Simulation summary

Rb3FeO3 (space group C2/m), F substituting for O (5-fold site), 1 in 12
functional: mBEEF
remark: doubtful: it includes the strain energy of another functional's geometry
ΔE_sub: -1.01 eV

trigonal Hf2ZrC2N (space group P3m1, No. 156)
functional: DFT-r2SCAN
length of lattice vector a: 3.273 Å
cell length c: 8.015 Å
crystallographic density D_x: 10.86 g/cm3
average nearest-neighbor distance: 2.292 Å
minimum interatomic distance: 2.267 Å